* zinc-blende indium(III) phosphide (F$\bar{4}$3m, no. 216), boron-for-indium substitution, charge-neutral: DFT-r2SCAN isotropic on-site force constant of B 8.9 eV/Å²
* β-silicon nitride, boron-for-silicon substitution, q = -1: DFT-r2SCAN on-site force constant of B along the softest direction 18.9 eV/Å², intermediate principal value of the onsite force-constant tensor Φ$_{ii}$ of the boron atom 20.3 eV/Å², on-site force constant of B along the stiffest direction 21.1 eV/Å²
* germanium-I, substitutional boron dopant, q = -1: DFT-HSE06 (remark: from a small supercell, whose images affect the defect strongly) isotropic on-site force constant of B 11.6 eV/Å²
* zinc-blende silicon carbide, boron in an interstitial position, q = +3: DFT-HSE06 isotropic on-site force constant of B 12.5 eV/Å²